First-principles data

| compound | case | method | remark | result |
|---|---|---|---|---|
| crystalline BAs (F-43m) containing 3.12 Sn_B impurities per hundred B sites (1.1×10²¹ cm⁻³) | periodic array of neutral dopants, at the undoped r2SCAN lattice, no spin-orbit coupling | r2SCAN | not checked against measurements | host-core-aligned shift of the valence band maximum (VBM) with doping 0.002 eV; unfolded spectral weight of the valence band maximum 96 %; Sn character at the top of the valence band 3.0 %; change in CBM energy due to doping, with the host atom cores as reference -0.110 eV; retained spectral weight at the conduction band minimum (CBM) 97 %; atom-projected weight of Sn at the conduction band edge E_C 4.9 % |
| an As vacancy near the interface of Al2O3 on As-terminated In0.5Ga0.5As(001) | 3.8 Å into the In0.5Ga0.5As from interface 1, the upper As-terminated (001) face of In0.5Ga0.5As against Al2O3, at a site bonded to 2 Ga + 2 In | HSE06 | one site in one model; shallow levels aren't counted; includes a wider rearrangement of the stack | charge state with minimum formation energy at the In0.5Ga0.5As VBM 1 e; most stable defect charge when the Fermi energy is at the bottom of the In0.5Ga0.5As conduction band -1 e |
| N vacancy with added H near the Al2O3/GaN(0001) interface | 6.2 Å into the GaN from interface 2, the N face, (000-1), of GaN against Al2O3 | r2SCAN | one site in one model; not checked against measurements | binding energy (positive if bound) relative to interstitial H 5.1 Å into the GaN, Fermi level at the CBM of GaN 1.96 eV |
| amorphous In-Ga-Zn oxide (In:Ga:Zn = 2:1:1) | In atom (bonded to 5 O; 1.89 Å from the defect) at an O vacancy (charge +2; the missing O was bonded to 1 In, 2 Ga and 1 Zn; nearest metals In at 1.9 Å, Ga at 2.2 Å, Zn at 2.2 Å, Ga at 2.3 Å and Zn at 2.9 Å) | r2SCAN | such values missed their lab check, which had only other elements; a learned potential made the glass | nuclear quadrupole interaction constant C_Q(¹¹⁵In) 252 MHz; electric field gradient asymmetry parameter 0.20 |
| amorphous Ga-Zn oxide (Ga:Zn = 2:1) | O atom (bonded to 3 Ga; 2.71 Å from the defect) at an O vacancy holding two H (charge 0; as two H on metals; the missing O was bonded to 2 Ga and 1 Zn; nearest metals Ga at 1.7 Å, Ga at 1.9 Å, Zn at 2.0 Å, Zn at 3.0 Å and Ga at 3.1 Å) | r2SCAN | such values missed their lab check; a learned potential made the glass | oxygen-17 quadrupolar coupling C_Q 5.25 MHz; electric field gradient asymmetry parameter 0.18 |
| WCl5 adsorbed on single-layer WS2 without a substrate | coverage 0.72 per nm², intact | r2SCAN+rVV10 | - | surface preparation energy (distortion to the adsorption geometry) 0.00 eV; energy cost of distorting the adsorbate from its free geometry to its adsorbed geometry 0.00 eV; interaction term of the adsorption energy, with adsorbate and surface in their deformed geometries -0.47 eV; non-local van der Waals contribution to the adsorption energy -0.36 eV; ZPE change on adsorption 0.01 eV; highest adsorbate harmonic frequency 421 cm^-1 |
| clean Pt(111) | ordered monolayer of the alkyne C8H6 (R-C≡CH → RCC* + ½ H2, R = phenyl) | optB88-vdW on rev-vdW-DF2 geometries | not checked against measurements; a small difference, which magnifies errors; at one density or more, includes a rearrangement of the surface | ΔE_rxn per additional molecule for a coverage change from 4.28 to 5.00 nm⁻² (exothermic if negative) -2.5 eV |
| amorphous ternary oxide containing indium and zinc in a mole ratio of 5 to 1 | O atom (bonded to 2 In and 2 Zn; to 1 In and 2 Zn without the defect; 3.66 Å from the defect) at interstitial H (charge -1; as a hydroxyl; nearest metals In at 2.4 Å, Zn at 2.5 Å, In at 2.7 Å, In at 2.9 Å and In at 2.9 Å) | r2SCAN | such values missed their lab check; a learned potential made the glass; it may ionize in a larger cell; metals trap two of the electrons, and in HSE06 such forms are almost never as stable as charge +1 | oxygen-17 quadrupolar coupling C_Q 2.03 MHz; electric field gradient asymmetry parameter 0.52 |
| amorphous InGaZnO_x (In/Ga/Zn molar ratio 1/4/1) | Zn atom (bonded to 5 O at 2.02 to 2.16 Å), defect-free, quenched sample 7 | HSE06 on r2SCAN geometries | such values missed their lab check; a learned potential made the glass | ⁶⁷Zn NMR quadrupolar coupling parameter C_Q 22.0 MHz |
| Al_2/TiO2(110) (rutile, clean surface) | lowest form found, unreacted with the surface | PBEsol | the same calculation in r2SCAN+rVV10 missed its lab check; an atom lies within the surface; the lowest form lies wholly beneath the top layer; depends on the slab's thickness | E/atom above the bulk metal -1.23 eV; E_b/n relative to isolated gas-phase atoms (positive = bound) 5.04 eV |
| perovskite PbTiO3 | (111) film at +2% biaxial strain, space group Cm, pseudocubic axes a ≤ b ≤ c | LDA | not checked against measurements | average polar shift of Ti in the a direction 0.083 angstrom; avg. Ti polar shift ∥ b 0.083 angstrom; mean Ti polar displacement along the c axis 0.231 angstrom |
| the reaction AlCl3* → AlCl2* + Cl* on Al/Rh-terminated RhAl(110) precovered with 5.9 Cl per nm² | 1.01 nm² cell | harmonic transition-state theory on r2SCAN+rVV10//rev-vdW-DF2 | the same calculation in rev-vdW-DF2 missed its lab check on clean surfaces' barriers; the saddle has no imaginary mode on a rigid slab; the layer rearranges into a higher form than its reference, and a lower one may exist; any barrier to entering the layer is left out; may be too fast, as any rise to the separated fragments isn't counted | log₁₀ of the reaction probability per gas-surface collision at 300 °C, without blocking by the layer -0.2 |
| gas-phase reaction MoCp2 + Si(OH)(CH3)(OSiH3)2 → MoH(OSi(CH3)(OSiH3)2)Cp2 | second reactant: a molecular model of a silanol beside a methyl; surface modeled: a low-k organosilicate | ωB97X-D3(BJ) | - | net charge on the Mo atom in reactant 1 by Hirshfeld partitioning 0.36 e; d(H–O) of the reacting bond in the second reactant 0.96 angstrom; Mayer bond index for the H-O bond that reacts in the second reactant 0.93 |
| dissociation of adsorbed CH3CH2OH into adsorbed CH3CH2O and H on CH2CHCHCH2-precovered Ru(0001) (2.0 CH2CHCHCH2 per nm²) | 1.02 nm² cell | optB88-vdW//rev-vdW-DF2 | the same calculation in rev-vdW-DF2 missed its lab check on clean surfaces' barriers; any barrier to entering the layer is left out | E_a,app (from the gas-phase reactant) -0.16 eV |
| a-Si3N4 surface (4.3 NH2 nm⁻², 4.3 NH nm⁻²) | band of the bend of NH bonded to two Si (one mode per cell) at the reacting site before the step N-H* + SiMe3(NMe2) → N-SiMe3* + HNMe2, 1.2 nm² cell | PBEsol | not checked against measurements; one small patch, and a learned potential made the glass | I_IR per cell (E ⊥ surface) 1.3 km/mol |
| dissociation of adsorbed CH3CH(CH3)OH into adsorbed CH3C(CH3)OH and H on CH2CHCH2-precovered Mo(110) (2.7 CH2CHCH2 per nm²) | 1.12 nm² cell | harmonic transition-state theory on r2SCAN+rVV10//rev-vdW-DF2 | the same calculation in rev-vdW-DF2 missed its lab check on clean surfaces' barriers; may be too fast, as any rise to the separated fragments isn't counted | log10 k_fwd (s⁻¹) at 200 °C 1.8; log10 k_fwd (s⁻¹) at 300 °C 3.7; log10 k_fwd (s⁻¹) at 400 °C 5.1; log₁₀ of the reaction probability per gas-surface collision at 300 °C, without blocking by the layer -6.3 |